{"compound": "pair of In2S3 monolayers isostructural with α-In2Se3 and stacked as AbBcA (lower, fourfold side down) and BaCcB (upper, fourfold side up)", "system": "atomic planes listed from the bottom, A/B/C for anions and a/b/c for cations", "method": "rev-vdW-DF2 with spin-orbit coupling", "remark": "not checked against measurements; a layer's own planes slip at some shifts, so it may keep its form only by symmetry", "calculated band gap [eV]": 0.9}
{"compound": "wurtzite GaN doped with 8.33% Sc on the cation sites", "system": "uniform switching path through layered-hexagonal, (0001) film, ε_biax = -2%, one quasirandom Ga44Sc4N48 cell", "method": "HSE06 on r2SCAN+rVV10 geometries", "calculated band gap (at the transition state) [eV]": 3.4}